Calculated properties

At the PBEsol on r2SCAN geometries level, vacancy-assisted Si migration in zirconium(III) nitride (Fm-3m) (on Zr's site, paired with a vacancy of Zr) (remark: not checked against measurements; activation energies built on it missed their lab check) shows a barrier to long-range 3D migration of 4.14 eV and a highest saddle-point energy for solute jumps, relative to the most stable solute–vacancy pair of 1.30 eV.